Computed values

PBEsol gives a (110)-oriented surface of EuTiO3Cl [C2/m] (10.7 Å thick film) a total magnetic moment per atom of 1.00 μ_B/atom.
optPBE-vdW gives Ca2Pd3Ag [R-3m] a formation energy from the elements of -0.65 eV atom⁻¹.
r2SCAN gives a (11-20)-oriented surface of AuSn2Bi [R-3m] (4.2 Å thick film) an E_surf of 0.38 J/m^2.
r2SCAN predicts that neutral antisite In on the Ag sublattice (In(Ag)) (5-fold site) in La2Ag3Zn4In [P-4m2] (30 atoms per supercell) has an average nearest-neighbor outward relaxation at the defect site of 0.126 Å and a largest displacement of a host atom of 0.187 Å.
vdW-DF-cx predicts that a neutral O interstitial in ZrMnZn4 [F-43m] (24-atom cell, from the pure elements) (remark: doubtful: it includes the strain energy of another functional's geometry) has a formation enthalpy of -2.88 eV.
BEEF-vdW predicts that the (100) surface of La7Bi3N2 [Cmmm] (7.7 Å film) has a N(E) within ~0.2 eV of EF of 1.062 states/eV per atom.
LDA predicts that Tl substituting for Cd in a sheet of CdBr2 (1 in 12) has an electron affinity χ of 6.18 eV.
HSE06 predicts that the (001) surface of ZrTiN2 [I41/amd] (10.9 Å film) has a calculated VBM–CBM gap of 0.00 eV.
LDA predicts that the (110) surface of Ta4Ru5Zn [P4/mmm] (4.5 Å film) (remark: doubtful: it includes the strain energy of another functional's geometry) has an E_surf of 2.65 J/m^2.
HSE06 predicts that a neutral Nb monovacancy (V(Nb)) (site 6 of 7) in Nb13W3 [Amm2] (32-atom supercell, Nb-rich conditions) (remark: doubtful: it includes the strain energy of another functional's geometry) has a formation enthalpy of 3.11 eV.
MACE-MPA-0 (machine-learned potential) gives Ti3CoNi2 [Immm] a V/N of 13.8 Å³ per atom.
r2SCAN predicts that TaPt2 [I4/mmm] has a formation energy from the elements of -0.81 eV atom⁻¹.
r2SCAN+SOC gives a neutral Zn vacancy in Ba4Mg3Zn [P4/mmm] (32-atom cell) a N(E) within ~0.4 eV of EF of 0.940 states/eV per atom.
PET-OMat-S (machine-learned potential) predicts that In4AlSb5 [I-4m2] has a single-crystal elastic constant C44 of 26.15 GPa, a Poisson's ratio (Hill) of 0.298, an empirically estimated Vickers hardness of 2.865 GPa, a longitudinal sound velocity vl (polycrystalline) of 3.572 km s⁻¹, an aggregate shear-wave velocity VS of 1.916 km s⁻¹ and a Debye temperature (elastic) of 194.4 K.
r2SCAN+SOC gives a (11-20)-oriented surface of NiAs-type TiSe (6.7 Å thick film) a N(E) within ~0.2 eV of EF of 0.658 states/eV per atom.
PET-OMat-S (machine-learned potential) predicts that EuGa [C2/m] has a lowest ω_opt(Γ) (< 0 if imaginary) of 46.15 cm-1.